## H-decorated V_O near the interface between Al2O3 and GaN(0001), 1.1 Å inside the a-Al2O3 layer, measured from interface 2 with the N-face (000-1) of GaN
DFT-HSE06 results
remark: one site in one model; the defect moves or rebonds away from this site; the passivant doesn't stay bonded at the defect; includes a wider rearrangement of the stack; its depth differs with its charge; not checked against measurements
EB for H relative to H_i 5.1 Å into a-Al2O3 (EF at GaN CBM, EB > 0 bound): 0.08 eV